Compound; System; Theory; Remark; Result
Si monovacancy near the interface between Si4O5N2 and Si(001); Si side of interface 2, 5.0 Å in, site bound to 4 Si; r²SCAN; "one site in one model; the defect moves or rebonds away from this site; a nearby site is lower; a lower state of another sort isn't counted; the same calculation in HSE06 missed its lab check"; defect effective U parameter centered on charge state 0 0.58 eV
a-InGaZnO (In:Ga:Zn = 1:1:2); "Zn atom (neighbours O at 1.98, 1.98 and 2.02 Å; H at 1.61 Å; nearest metal Zn at 2.94 Å; 1.61 Å from the defect) at an O vacancy holding one H (charge -1; as H on metal; the missing O was bonded to 1 In, 1 Ga and 2 Zn; nearest metals Zn at 2.1 Å, In at 2.3 Å, Zn at 2.3 Å, Ga at 2.5 Å and Ga at 3.4 Å)"; HSE06 ΔSCF on r2SCAN geometries; "not checked against measurements; a learned potential made the glass; metals trap two of the electrons, and in HSE06 such forms are almost never as stable as charge +1; includes a lasting rearrangement of the glass; without the cell's charged background, about 0.2 eV higher per unit of positive charge"; Zn 2p core-level shift (CLS) from the mean Zn binding energy in the pristine film 0.45 eV
F at the Rh/TiN coincidence phase boundary with (111) planes facing each other and N-terminated TiN; solute at its lowest-energy site, one per 1.00 nm², with TiN strained -0.4% and -0.4% to fit a 16:13 surface-cell match at 13.9° rotation; r²SCAN; "an idealized interface, with no sites tried inside the TiN; a lower, rearranged form isn't counted"; "nearest Rh neighbor distance of the F solute 2.19 Å; nearest N neighbor distance of the F solute 2.60 Å; Bader charge on the F solute atom -0.68 e; atomic volume of the F solute (Voronoi) 13.1 Å³"
interstitial H near the interface of amorphous Al2O3 on amorphous InGa3Zn2O8; 1.3 Å into the amorphous InGa3Zn2O8 from interface 2, bonded to 1 O at charge +1, bonded to 1 Ga + 1 In at charge -1; HSE; "one site in one model; a metastable level; the glass itself may hold the carrier; not converged with the cell's size; its depth differs with its charge; this method missed its lab check"; "defect level (0/-1) above EV of a-InGa3Zn2O8 1.99 eV; trap depth below the conduction band of amorphous InGa3Zn2O8, 0/-1 transition 0.87 eV; defect level (0/-1) above EV of a-Al2O3 1.61 eV; trap depth below the conduction band of amorphous Al2O3, 0/-1 transition 3.83 eV"